PBEsol run on InAlGa2P4 (space group Cm) (remark: doubtful: it includes the strain energy of another functional's geometry) finished: ΔE_mix vs. Cm InGa3P4 and Cm InAl3P4 = 1.177 meV atom⁻¹